Simulation summary

Formula & Symmetry & measured & Functional & Remark & Formation energy [eV per atom] \\
\hline
indium vanadate & Cmmm, no. 65 & - & PBE & - & -1.86 \\
WBC & P$\bar{6}$m2, no. 187 & - & PET-OMat-S (machine-learned potential) & - & 0.62 \\
CdSnSeTe & Pmm2, no. 25 & - & PET-OMat-S (machine-learned potential) & - & -0.36 \\
Ba$_{2}$LaAg$_{5}$Te$_{6}$ & C2/m, no. 12 & - & MS2 & doubtful: it includes the strain energy of another functional's geometry & -0.88 \\
Ge$_{2}$N$_{2}$O & Cmc2$_{1}$, no. 36 & - & PBEsol & - & -0.62 \\
ordered In$_{0.5}$Ga$_{0.5}$O & R3m, no. 160 & - & PBE+D3 & - & -1.23 \\
InBNP & R3m, no. 160 & - & PET-MAD-S 1.6 (machine-learned potential) & - & -0.28 \\
TlGaPAs & Pmm2, no. 25 & - & PBE & - & -0.07 \\
GaAl$_{2}$N$_{3}$ & P3m1, no. 156 & - & r2SCAN & - & -1.30 \\
lutetium monoselenide & F$\bar{4}$3m, no. 216 & - & BLYP & doubtful: it includes the strain energy of another functional's geometry & -1.26 \\
CuHP$_{2}$O$_{6}$ & R32, no. 155 & - & PBE+D3(BJ) & - & -1.01 \\
MgLu$_{2}$O$_{4}$ & I4/mmm, no. 139 & - & PBE & - & -2.92 \\
ZrNb$_{7}$N$_{8}$ & P2/m, no. 10 & - & PBE & doubtful: it includes the strain energy of another functional's geometry & -1.10 \\
Pb$_{3}$HfTi$_{2}$O$_{9}$ & P$\bar{3}$m1, no. 164 & - & SevenNet-l3i5 (machine-learned potential) & - & -2.37 \\
RbMo2O6 & Fd-3m & - & PBE & doubtful: it includes the strain energy of another functional's geometry & -2.10 \\
ordered WNbGe$_{0.5}$Si$_{3.5}$ & Pm, no. 6 & - & r2SCAN & doubtful: it includes the strain energy of another functional's geometry & -0.31 \\
MoFeGa$_{2}$Ge$_{2}$ & P$\bar{4}$m2, no. 115 & - & PET-OMat-S (machine-learned potential) & - & -0.02 \\
ordered BaZr$_{0.5}$Ti$_{0.5}$O$_{3}$ & Fm$\bar{3}$m, no. 225 & - & vdW-DF & - & -3.52 \\
YScInN$_{3}$ & P3m1, no. 156 & - & r2SCAN & - & -1.36 \\
GaSbSe$_{2}$Te & R3m, no. 160 & - & LDA & - & -0.22 \\
W3MoO12 & I4mm & - & revPBE & doubtful: it includes the strain energy of another functional's geometry & -1.93 \\
ordered GaP$_{0.6}$As$_{0.4}$ & R3m, no. 160 & - & PET-OMat-S (machine-learned potential) & - & -0.38 \\
Hf$_{4}$CNS$_{2}$ & P$\bar{3}$1m, no. 162 & - & vdW-DF & doubtful: it includes the strain energy of another functional's geometry & -1.54 \\
C$_{3}$Sn & P$\bar{4}$m2, no. 115 & - & PET-MAD-S 1.6 (machine-learned potential) & - & 1.44 \\
ordered Mg$_{0.25}$Zn$_{0.75}$S & R3m, no. 160 & - & PBEsol & - & -0.95 \\
Sn$_{2}$Sb$_{2}$O$_{5}$ & P$\bar{3}$m1, no. 164 & - & rVV10 & - & -1.03 \\
orthorhombic tridymite (silica) & C222$_{1}$, no. 20 & SiO2 (phase not stated): formation enthalpy -908.3 kJ/mol (298 K) & PBE & - & -2.81 \\
In$_{2}$AlSb$_{3}$ & C222$_{1}$, no. 20 & - & SCAN & doubtful: it includes the strain energy of another functional's geometry & -0.19 \\
Ti$_{2}$CrN$_{3}$ & C2/m, no. 12 & - & MACE-MPA-0 (machine-learned potential) & - & -1.32 \\
Zr3TiS4Se4 & P3m1 & - & PET-MAD-S 1.6+D3(BJ) (machine-learned potential) & - & -1.64 \\
ordered Mg$_{0.25}$Hg$_{0.75}$Te & Pm, no. 6 & - & PBEsol & - & -0.30 \\
Pt$_{3}$ZnO$_{6}$ & Cmmm, no. 65 & - & LDA & doubtful: it includes the strain energy of another functional's geometry & -1.03 \\